Simulation summary

r2SCAN gives tetragonal TiPt₁₂In₃ intermetallic (P4/mmm) a formation energy of -0.58 eV atom⁻¹.